Computed values

Task: estimate the r2SCAN+rVV10 result for tricarbonyl(trimethylenemethane)ruthenium adsorbed on a full inhibitor layer of (dimethylamino)trimethylsilane (bound by SiMe3(NMe2) → SiC4H12N* + CH3*; 0.9 per nm²) on bare amorphous Al2O3 (1.11 nm² cell) (remark: one patch of a glass that a learned potential made).
Answer: shortest distance from the molecule's H to the surface's Al 2.85 Å, height of the precursor's Ru above the undisturbed layer's top heavy atom 0.4 Å and net Bader charge of the adsorbed molecule -0.02 e